DFT results

HSE06+SOC run on substitutional As on Si site 2 (2 Ti and 2 Si neighbors) in layer 1 of the a-Ti0.50Si0.50/Si interface (sample 10) finished: segregation energy relative to the bulk = -1.16 eV, shift in the Schottky barrier for electrons = -0.068 eV
HSE run on Si hopping along Si⁰-Si¹⁺-O at a Si(110)/SiO2 interface, model C (entry 47: Si-Si 2.35 Å, Si-O-Si 141°) at +3.2% strain finished: defect formation energy E_form, taking the atom in crystalline silicon as the reference = 4.17 eV, final-state energy relative to the initial state of the hop = -1.63 eV, migration barrier Em = 0.701 eV
r2SCAN (VASP, relaxed, spin orbit: False) run on Sb_Ge at the a-Ti0.50(Si,Ge)0.50/Si0.5Ge0.5 contact (plane 2, site 3, 1 Ge + 3 Si neighbours, sample 11) finished: segregation energy relative to the bulk = -0.699 eV, shift in the Schottky barrier for electrons = -0.674 eV, volume change on adding the dopant = 6.06 Å3